Within PBEsol+DMFT, MnFePd2PtNi3 [Pmmm] is found to have a largest long-lived d-shell local moment in the paramagnetic state of 3.819 Bohr magnetons and a maximum short-time (τ = 0) d-shell moment of 3.939 Bohr magnetons.